Task: estimate the HSE06 hybrid DFT result for Ge on Si's site next to Mg on Si's site in beta-Si3N4 [P63/m] (remark: Ge_Si–Mg_Si(-2) is lower with its parts further apart; Ge_Si–Mg_Si(-4) has rearranged away from the named sites; some electrons of Ge_Si–Mg_Si(-4) may be the host's own; Ge_Si–Mg_Si(-4) may not be converged).
Answer: E(4-/2-) - E_VBM 5.36 eV and E_CBM - E(4-/2-) 0.42 eV